First-principles data

Task: estimate the HSE06-D3(BJ)//r²SCAN+rVV10 result for the reaction AsH3(g) → AsH2* + H* (dissociative adsorption; AsH2 goes to the Si atom and H to the Ge atom) at the two atoms of one dimer (bare Si and bare Ge) on Si$_{0.5}$Ge$_{0.5}$ (001) 2x1, clean, fully strained to Si, in-plane strain −2.0% (2.36 nm² cell) (remark: r2SCAN+rVV10 missed its lab check on barriers; one random arrangement of the alloy).
Answer: activation barrier (from the adsorbed state) 0.79 eV, transition-state energy (relative to the separated reactants) -0.35 eV and reverse barrier 1.72 eV

Task: estimate the r²SCAN molecular dynamics result for the recoil ejection of Cl from the surface of surface obtained by adding 4.4 Cl atoms per nm² to bare Al(110) (kick along the outward normal to the Cl atom, which has 1 Cl-Al bond to the surface and is outermost, 0.90 nm² cell at 0 K) (remark: this method missed its lab check on differences between elements' cohesive energies).
Answer: threshold recoil energy 4.96 eV and ratio of the threshold recoil energy to the frozen-atom removal energy 1.31

Q: What does PBEsol on r²SCAN geometries give for Na migration by the vacancy mechanism in ScAl (space group Pm-3m) (on Al's site, paired with a vacancy of Al) (remark: not checked against measurements)?
A: The solute-vacancy binding energy (positive if they attract) is -0.04 eV.

Q: What does HSE06 on r²SCAN geometries give for an Ir atom dissolved interstitially in amorphous InGaZnO$_{4}$ (charge +3, Fermi level at mid-gap, mean over cells' lowest sites) (remark: not checked against measurements; a learned potential made the glass; charge or spin leaves the guest in some cells; an electronic state is unsure)?
A: The solution energy (against a free Ir atom) is -6.98 eV.

Q: What does TASK give for a Si dangling bond with three N back-bonds plus an added S atom near the interface between Si$_{3}$N$_{4}$ and the polar faces of GaN (1.0 Å into the amorphous Si3N4 from interface 2, the N face, (000-1), of GaN against Si3N4) (remark: one site in one model; a lower structure may be missing; the passivant also bonds to other atoms; its rebonding leaves an atom further out short of a bond; involves a charge at which the stack's own anions bond to each other; the same calculation in HSE06 missed its lab check)?
A: The transition level above valence band of GaN (+1/-1) is 1.47 eV.

Q: What does G0W0@ωB97X-D3(BJ)//ωB97X-D3(BJ) give for gaseous SnMe3(NEt2) (name: (diethylamido)trimethyltin)?
A: The binding energy of occupied level 1 (counted from the highest, with levels of like energy grouped) is 7.8 eV.

Q: What does r²SCAN molecular dynamics give for the recoil ejection of ZnF from the surface of F-modified a-InGaZnO$_{4}$ (O → 2 F, 3.4 per nm²), initially bare (kick along the outward normal to the group ZnF as a whole with ligands that it shared with its neighbours, which has 2 Zn-O, 2 Zn-F and 1 F-Ga bonds to the surface and whose Zn lies 1.20 Å below the highest atom, 1.16 nm² cell at 0 K, one trajectory after a recoil of 7.585 eV, the departing fragment being the kicked atoms with any ligands that hung on them, less any that have broken away) (remark: may be off, as the trajectory didn't conserve energy well; a learned potential made the glass)?
A: The force pulling the departing fragment back (at 150.21 fs) is -0.07 eV/Å and the force pulling the departing fragment back (at 192.12 fs) is -0.29 eV/Å.

Q: What does G0W0@ωB97X-D3(BJ)//ωB97X-D3(BJ) give for gaseous CHI3 (name: triiodomethane)?
A: The binding energy of occupied level 7 (counted from the highest, with levels of like energy grouped) is 19.4 eV.